Compound	Theory	Remark	log10 of the forward rate constant in s⁻¹ at 200 °C	log10 of the forward rate constant in s⁻¹ at 300 °C	log10 of the forward rate constant in s⁻¹ at 400 °C	log10 of the reverse rate constant in s⁻¹ at 300 °C, per site at unit coverages
formation of MoBr* and N* from MoNBr* on the Mo/N-terminated β-Mo₂N(001) slab	harmonic transition-state theory on rev-vdW-DF2	this method missed its lab check on barriers; the surface itself rearranges	4.6	6.0	7.1	9.4